| Compound | Case | Method | Remark | Nuclear quadrupole coupling constant C_Q of ¹⁷O [MHz] |
|---|---|---|---|---|
| amorphous InGaZnO4 of low density (5.24 g/cm³) | O atom (bonded to 1 In, 1 Ga and 1 Zn; to 1 In, 1 Ga and 2 Zn without the defect; 2.91 Å from the defect) at an O vacancy holding one H (charge +1; as H on metal; the missing O was bonded to 2 Ga and 2 Zn; nearest metals Ga at 1.8 Å, Ga at 1.9 Å, Zn at 2.6 Å, Zn at 3.3 Å and Zn at 3.6 Å) | LAK on r2SCAN geometries | such values missed their lab check; a learned potential made the glass | 3.65 |